First-principles data

We ran rev-vdW-DF2 on the elementary step H2O2* → OOH* + H* on Rh(111) precovered with 1.9 cyclopentadienyl groups per nm² (A = 1.57 nm²) (remark: a reactant or product has no intact minimum; further bonds break past the saddle) and found that its oxygen-hydrogen distance in the activated complex (bond being broken) is 1.48 angstrom, its magnitude of the imaginary frequency at the transition state in the rigid-slab approximation is 631 cm^-1, its total net Bader charge of the adsorbed species in the TS geometry is -0.36 e and its change in forward activation energy on including zero-point energy is -0.20 eV. When the reaction COH* → CO* + H* on Mo/Si-terminated tetragonal MoSi2(110) is calculated with rev-vdW-DF2, the oxygen-hydrogen distance in the activated complex (bond being broken) is 1.19 angstrom, the magnitude of the imaginary frequency at the transition state in the rigid-slab approximation is 1168 cm^-1, the total net Bader charge of the adsorbed species in the TS geometry is -0.54 e and the change in forward activation energy on including zero-point energy is -0.18 eV. When the reaction OH* → H* + O* on Ru/Si-terminated CsCl-type RuSi(110) precovered with 10.3 O per nm² (0.97 nm² cell) is calculated with rev-vdW-DF2 (remark: the layer has a lower arrangement that the search missed; the surface itself rearranges; counts from the reactant's rearranged layer; may include a further rebuilding of the surface; the barrier may be too low, as DFT didn't follow the whole path), the oxygen-hydrogen distance in the activated complex (bond being broken) is 1.59 angstrom, the magnitude of the imaginary frequency at the transition state in the rigid-slab approximation is 534 cm^-1, the total net Bader charge of the adsorbed species in the TS geometry is -1.24 e and the change in forward activation energy on including zero-point energy is -0.16 eV. We ran rev-vdW-DF2 on the bond-breaking step H2O* → OH* + hydrogen adatom on molybdenum (110) with a preadsorbed CH2CHCHCH2 density of 1.8 nm⁻² (A = 1.12 nm²) (remark: the layer has a lower arrangement that the search missed) and found that its oxygen-hydrogen distance in the activated complex (bond being broken) is 1.19 angstrom, its magnitude of the imaginary frequency at the transition state in the rigid-slab approximation is 1088 cm^-1, its total net Bader charge of the adsorbed species in the TS geometry is -0.37 e and its change in forward activation energy on including zero-point energy is -0.16 eV. We ran rev-vdW-DF2 on acac(ads) + H2O2(ads) → Hacac(ads) + OOH(ads) on Pt(111) (Hacac: acetylacetone (enol), acac: acetylacetonate) and found that its oxygen-hydrogen distance in the activated complex (bond being broken) is 1.16 angstrom, its length of the forming O-H bond in the transition state is 1.29 angstrom, its magnitude of the imaginary frequency at the transition state in the rigid-slab approximation is 416 cm^-1, its total net Bader charge of the adsorbed species in the TS geometry is -0.36 e and its change in forward activation energy on including zero-point energy is -0.07 eV. When the reaction CH3OH* → CH3O* + H* on Ir(211) precovered with 1.6 (Cp) per nm² (1.82 nm² cell) is calculated with rev-vdW-DF2, the oxygen-hydrogen distance in the activated complex (bond being broken) is 1.37 angstrom, the magnitude of the imaginary frequency at the transition state in the rigid-slab approximation is 1065 cm^-1, the total net Bader charge of the adsorbed species in the TS geometry is -0.20 e and the change in forward activation energy on including zero-point energy is -0.20 eV.